Calculated properties

crystal; case; method; remark; quadrupole coupling C_Q of ¹¹⁵In [MHz]
amorphous InGaZnO4; "In atom (bonded to 6 O; 3.95 Å from the defect) at an O vacancy holding one H (charge -1; as H on metal; the missing O was bonded to 1 In, 2 Ga and 1 Zn; nearest metals Ga at 2.0 Å, Zn at 2.0 Å, Ga at 2.2 Å, In at 2.4 Å and Zn at 3.3 Å)"; LAK on r2SCAN geometries; "such values missed their lab check, which had only other elements; a learned potential made the glass; it may ionize in a larger cell; metals trap two of the electrons, and in HSE06 such forms are almost never as stable as charge +1"; -170